AgCuRh2O4 (space group P-6m2)
functional: r2SCAN+U
formation energy: -0.84 eV per atom

Mn7CoBi4Sb4 (space group P-1)
functional: r²SCAN
formation energy: -0.09 eV per atom